Simulation summary

When the band of the Si-O stretch of O bonded to Hf and Si (the higher in wavenumber of 2 such; one mode per cell) at the reacting site after the step (O)2Hf(NEtMe)2* + H2O → (O)2Hf(NEtMe)(OH)* + HNEtMe (earlier: Hf(NEtMe)4 binds at O-H and loses NEtMe as HNEtMe, then the grafted group loses NEtMe as HNEtMe to another O-H) on amorphous SiO2 with 4.1 OH per nm² (1.5 nm² cell) is calculated with r2SCAN+rVV10 (remark: not checked against measurements; one small patch, and a learned potential made the glass; the product may have lower forms), the IR intensity per cell from the dynamic dipole normal to the surface is 160 km/mol.